DFT results

As measured, GaN (phase not stated) has a band gap of 3.4 eV (direct, approximate). Within GW (G0W0 from PBE), GaN in P-6m2 is found to have a calculated band gap of 2.1 eV.
Within WC, HfN2Zr in P4/mmm is found to have a density of states within about 0.2 eV of the Fermi level of 0.318 states/eV per atom and a mean Fermi velocity of 9.874 10⁵ m/s.